Computed values

| compound | space group | functional | remark | E_mix (ref. Sc2InAl2N5 and Sc2InGa2N5, both Cm) [meV atom⁻¹] |
|---|---|---|---|---|
| GaAlInSc2N5 | Cm, monoclinic | vdW-DF-cx | doubtful: it includes the strain energy of another functional's geometry | -1.381 |